Computed values

H-terminated Si(100)-(2×1), one H per surface dimer atom, reaction butanal → C4H8O(H)* (in which the surface's Si-H bond parts, with what it took from the surface in brackets), slab cell with a surface area of 1.18 nm² by r2SCAN+rVV10 => O-Si distance at the transition state (a bond that the reaction forms) 2.17 Å, C-H distance at the transition state (a bond that the reaction forms) 1.44 Å, Si-H distance at the transition state (a bond that the reaction breaks) 1.62 Å, lower bound on the transition state's imaginary frequency 536 cm-1